{"formula": "bare W(110) surface", "case": "reaction Hf(MeCp)2Me2 → Hf(MeCp)Me2* + MeCp* (Hf(MeCp)2Me2 = dimethylbis(methylcyclopentadienyl)hafnium) at a full inhibitor layer of acetic acid (bound by AcOH → C2H3O2* + ½ H2; 7.4 per nm²), less one molecule per cell,, 1.48 nm² supercell", "xc": "r2SCAN+rVV10", "remark": "not checked against measurements; a surface atom is drawn up, over an unknown barrier; from a constrained structure, not a true saddle; its electronic state is in doubt; the inhibitors move aside, over an unknown barrier", "energy barrier with respect to the adsorbed state [eV]": 6.85}
{"formula": "methylated amorphous SiO₂ with 2.8 × 10¹⁴ Si-CH₃/cm² and 1.4 × 10¹⁴ OH/cm² (SiOCH model)", "case": "reaction O-H* + AlHMe2 → O-AlMe2* + H2 (AlHMe2 = hydridodimethylaluminium) at a full inhibitor layer of (dimethylamino)trimethylsilane (bound by SiMe3(NMe2) + H* → SiC3H9* + C2H7N; 0.7 per nm²), 1.45 nm² surface unit cell, gas-phase pressure of 10 Pa", "xc": "transition-state theory on rev-vdW-DF2//r2SCAN+rVV10", "remark": "not checked against measurements; one patch of a glass that a learned potential made; the slab may have a lower form; with estimated vibrations", "log10(r_net / s⁻¹) per site at 150 °C, competing reactions neglected": -6.8, "log10(r_net / s⁻¹) per site at 250 °C, competing reactions neglected": -5.8, "log10(r_net / s⁻¹) per site at 350 °C, competing reactions neglected": -5.1}
{"formula": "bare Ru(0001) surface", "case": "reaction MoO2(acac)2 → C10H13MoO6* + H* (by C-H scission; MoO2(acac)2 = bis(acetylacetonato)dioxomolybdenum), 1.57 nm² supercell", "xc": "RPBE//r2SCAN+rVV10", "remark": "not checked against measurements; a structure isn't fully relaxed", "reaction energy with the products still adsorbed and the surface annealed, referenced to the separated reactants [eV]": -0.61}
{"formula": "amorphous HfO₂ surface bearing 6.7 OH groups per nm²", "case": "reaction Hf(NEtMe)4 → HfC12H32N4(H)* (in which the surface's O-H bond parts, with what it took from the surface in brackets; Hf(NEtMe)4 = tetrakis(ethylmethylamido)hafnium) at a full inhibitor layer of ethanol (bound by EtOH + OH* → C2H5O* + H2O; 5.9 per nm²), less one molecule per cell,, 1.19 nm² surface unit cell, gas-phase pressure of 10 Pa", "xc": "transition-state theory on HSE06-D3(BJ)//r2SCAN+rVV10", "remark": "not checked against measurements; an unconfirmed saddle; crowded by its periodic images; one patch of a glass that a learned potential made; with estimated vibrations", "Arrhenius activation energy E_a with the adsorbed state as initial state, T = 250 °C [eV]": 0.72, "log10 of the rate constant from the adsorbed state in s⁻¹ at 250 °C": 5.0, "base-10 logarithm of the per-site forward rate in s⁻¹ at 250 °C, assuming no reverse reaction": -2.1}
{"formula": "NH-terminated TiN(111) (a full NH monolayer on the sites of the next N layer)", "case": "(cyclopentadienyl)tris(dimethylamido)hafnium adsorbed, 0.93 nm² supercell", "xc": "transition-state theory on r2SCAN+rVV10", "remark": "not checked against measurements", "Arrhenius activation energy of molecular desorption at 250 °C [eV]": 0.83, "log10(A_des / s⁻¹) for molecular desorption at 250 °C": 19.3, "log10 of the first-order rate constant for molecular desorption in s⁻¹ at 150 °C": 9.3, "log10 of the first-order rate constant for molecular desorption in s⁻¹ at 250 °C": 11.2, "log10 of the first-order rate constant for molecular desorption in s⁻¹ at 350 °C": 12.5}
{"formula": "bare Cu(111) surface", "case": "reaction HfCl4 → HfCl4* (between the inhibitors) at a full inhibitor layer of phenylphosphonic acid (bound by PhPO3H2 → PC6H6O3* + ½ H2; 4.7 per nm²), less one molecule per cell,, 1.48 nm² surface unit cell, gas-phase pressure of 10 Pa", "xc": "transition-state theory on rev-vdW-DF2//r2SCAN+rVV10", "remark": "not checked against measurements; from a constrained structure, not a true saddle; the inhibitors move aside, over an unknown barrier; the top may be a constrained point on the way into the layer; with estimated vibrations", "log10(r_net / s⁻¹) per site at 150 °C, competing reactions neglected": -1.4, "log10(r_net / s⁻¹) per site at 250 °C, competing reactions neglected": -1.2, "log10(r_net / s⁻¹) per site at 350 °C, competing reactions neglected": -1.1}